Simulation summary

β-Ga2O3 (space group C2/m), vacancy on O's site, O site (CN = 3, shared by two Ga tetrahedra), charge-neutral, 1x10^20 defects per cm³, mean over crystal directions by r2SCAN + T-matrix and Boltzmann transport (remark: this method missed its lab check; a lower structure may have been missed; this charge state may not be the stable one) -> lattice thermal conductivity (LTC) at T = 200 K 26.6 W/(m K), lattice thermal conductivity (LTC) at T = 400 K 12.3 W/(m K), lattice thermal conductivity (LTC) at T = 600 K 8.14 W/(m K)